Compound, Symmetry, Case, Theory, Directionally averaged tensile surface stress [N/m]
(110)-oriented SrB6 surface, "Pm-3m, cubic", "outermost layer half a layer of SrB2, subsurface 2 B", DFT (r2SCAN), -0.9